In2Ni9Cr (space group P4/mmm) by r2SCAN → reflectance at a wavelength of 450 nm 60 %, reflectance at a wavelength of 550 nm 67 %, reflectance at a wavelength of 633 nm 71 %, reflectance at a wavelength of 650 nm 71 %
Ba6In2N (space group Fm-3m) by r2SCAN → reflectance at a wavelength of 450 nm 23 %, reflectance at a wavelength of 550 nm 37 %, reflectance at a wavelength of 633 nm 41 %, reflectance at a wavelength of 650 nm 41 %